r2SCAN run on Al-terminated θ-CuAl2(110) roughened by 0.25 monolayer of its own atoms on random lattice sites, mean of 2 samples, cut with its top layer 1.35 Å above the next (Al) layer, termination variant 1, 163 Å² surface cell (remark: not checked against measurements) finished: k∥-conserving fraction of electron reflection = 0.38, R_inter (fraction of electrons reflected into another band) = 0.45
B2GP-PLYP-D3(BJ)//ωB97X-D3(BJ) run on the gas-phase dissociation SiCl2(OtBu) → SiCl2 + OtBu (remark: not checked against measurements) finished: bond dissociation energy D_0 = 3.23 eV
HSE06 on r2SCAN geometries run on amorphous In-Ga oxide (In:Ga = 1:1), Ga atom (bonded to 5 O; 3.42 Å from the defect) at an O vacancy (charge +2; the missing O was bonded to 2 In and 1 Ga; nearest metals In at 2.2 Å, In at 2.4 Å, Ga at 2.8 Å, Ga at 3.1 Å and Ga at 3.4 Å) (remark: such values missed their lab check; a learned potential made the glass; includes a lasting rearrangement of the glass) finished: ⁷¹Ga NMR quadrupolar coupling parameter C_Q = -18.9 MHz
optB88-vdW//r2SCAN+rVV10 run on clean Cu(111), reaction Ru(tmm)(CO)3 → Ru(tmm)(CO)2* + CO* (Ru(tmm)(CO)3 = tricarbonyl(trimethylenemethane)ruthenium) at a full inhibitor layer of aniline (bound by aniline → C6H6N* + ½ H2; 5.4 per nm²), 1.48 nm² of surface per supercell (remark: not checked against measurements; a higher saddle may lie on the way; a surface atom is drawn up, over an unknown barrier; an unconfirmed saddle) finished: transition-state energy relative to the separated reactants = 1.57 eV, activation energy from the adsorbed state = 2.04 eV, E_TS(inhibited) − E_TS(uninhibited), each at its best site = 1.61 eV